Crystal	Space group	System	Method	Result
tetragonal Fe-Ni-Ag compound Fe2Ni9Ag	P4/mmm	-	r2SCAN + spin-orbit coupling	magnetic anisotropy constant -0.16 MJ/m³; magnetic anisotropy energy -0.012 meV per magnetic atom
tetragonal samarium osmium boride (SmOs4B4)	P4_2/n	189Os Mössbauer spectrum	r²SCAN	isomer shift against a source of ¹⁸⁹Ir (Os) -0.16 mm/s; quadrupole coupling (Os) 13.70 mm/s; field gradient Vzz (Os) 19.2 ×10²¹ V/m²; field gradient's asymmetry (Os) 0.54